Computed values

Task: estimate the rev-vdW-DF2 result for the reaction Mo(NH)F5* + H* → Mo(NH)F4* + HF* on Mo/N-terminated β-Mo2N(001) (remark: this method puts whole depositions too far uphill).
Answer: reaction energy at infinite separation of the adsorbed species -0.79 eV

Task: estimate the ωB97M-V//PBE0-D3(BJ) result for the gas-phase reaction TiCpH(NMe2)2 → TiCp(NMe2) + HNMe2 (remark: not checked against measurements; unsure, as CCSD(T) disagrees).
Answer: enthalpy of reaction at 298 K 173.9 kJ mol⁻¹, reaction Gibbs energy, ΔrG, at T = 298 K and p = 1 bar 114 kJ mol⁻¹, reaction Gibbs energy, ΔrG, at T = 500 K and p = 1 bar 74 kJ mol⁻¹ and reaction Gibbs energy, ΔrG, at T = 700 K and p = 1 bar 35 kJ mol⁻¹

Q: What does scalar-relativistic LDA give for an isolated pair of neutral Ca and Kr atoms (lowest electronic state found, relative to the separate atoms) (remark: not checked against measurements)?
A: The interatomic potential energy U(r) at r = 1.2 Å is 65.39 eV, the interatomic potential energy U(r) at r = 1.3 Å is 46.03 eV, the interatomic potential energy U(r) at r = 1.4 Å is 32.46 eV, the interatomic potential energy U(r) at r = 1.5 Å is 22.96 eV, the interatomic potential energy U(r) at r = 1.6 Å is 16.20 eV and the interatomic potential energy U(r) at r = 1.8 Å is 7.943 eV.

Q: What does HSE06 hybrid DFT give for a Ni-for-Si substitution in 4H-SiC (No. 186) (4H polytype, charge -2, spin 1, on the hexagonal site of Si, about C3v symmetry, nucleus: Ni with 4 C at 2.01 to 2.03 Å, part of the defect and with the most spin) (remark: not checked against measurements)?
A: The eQV_zz/h for ⁶¹Ni is -45.0 MHz and the asymmetry parameter of the electric-field-gradient (EFG) tensor is 0.00.

Q: What does r²SCAN+rVV10//rev-vdW-DF2 give for Ru(dmbd)(CO)3 adsorbed on Ru/Si-terminated CsCl-type RuSi(110) precovered with 1.2 dmbd per nm² (1.7 nm² cell, dmbd: 2,3-dimethylbutadiene) (remark: the same calculation in rev-vdW-DF2 missed its lab check on clean surfaces)?
A: The adsorption energy (negative values indicate binding) is -0.84 eV and the change in adsorption energy relative to the clean surface (positive = weaker binding) is 0.16 eV.

Task: estimate the r²SCAN ΔSCF on r²SCAN+rVV10 geometries result for a Cl atom (in BCl2; bonded to B; one of 2 alike) of the adsorbed product of the step O-H* + BCl3 → O-BCl2* + HCl on amorphous SiO2 with 4.1 OH per nm² (coverage 0.69 per nm²) (remark: its lab check passed, but had no case like this; one small patch, and a learned potential made the glass; the surface is metastable, as it has a lower form; the product may have lower forms).
Answer: Cl 2p3/2 core ionization energy (relative to the vacuum level of the surface with no adsorbate, calibrated using one experimental peak) 206.13 eV

Q: What does r2SCAN meta-GGA give for interstitial H in MoN (Pnma) (under 1 bar of H2, if no compound forms) (remark: not checked against measurements; the defect's cell may have distorted, which slightly raises its energy)?
A: The log10 of the hydrogen solubility (atoms per host atom) at 100 °C is -30.7, the log10 of the hydrogen solubility (atoms per host atom) at 400 °C is -18.6 and the log10 of the hydrogen solubility (atoms per host atom) at 800 °C is -13.0.

Q: What does HSE06 on r²SCAN geometries give for an O atom (bonded to 4 In; 3.82 Å from the defect) at interstitial H (charge -1; as a hydroxyl; nearest metals Zn at 2.4 Å, Ga at 2.5 Å, In at 2.5 Å, In at 2.8 Å and Ga at 3.2 Å) in amorphous InGaZnO₄ with a low mass density of 5.53 g cm⁻³ (remark: such values missed their lab check; a learned potential made the glass; metals trap two of the electrons, and in HSE06 such forms are almost never as stable as charge +1; includes a lasting rearrangement of the glass)?
A: The ¹⁷O quadrupole coupling C_Q (eQV_zz/h) is -3.76 MHz.